Q: What does PET-OMAD-S (machine-learned potential) give for Li7Mg5Ni4Ag2 (Cm)?
A: The volume is 14.8 Å3/atom.

Task: estimate the DFT (LDA) result for ZrSr$_{2}$O$_{2}$S$_{2}$ (I4/mmm, tetragonal).
Answer: volume 18.3 Å3/atom

Q: What does DFT-PBEsol give for V4Pd5Pt3 (C2) (+4.5% biaxial strain in the (001) plane, other dimensions held)?
A: The N(E) within ~0.4 eV of E$_{F}$ is 0.908 states/eV per atom, the E(ε) − E(0) is 80.17 meV atom⁻¹ and the mean biaxial stress (tension positive) is 18.27 GPa.

Q: What does DFT-HSE06 give for RuTiZrPb$_{3}$O$_{9}$ (Amm2, orthorhombic) ((100) plane strained biaxially by -1.2%)?
A: The N(E) within ~0.4 eV of E$_{F}$ is 0.064 states/eV per atom, the spin polarisation in the vicinity of the Fermi level is -99.99 %, the maximum site-projected spin moment is 1.241 Bohr magnetons, the E(ε) − E(0) is 3.015 meV atom⁻¹ and the mean biaxial stress (tension positive) is -3.256 GPa.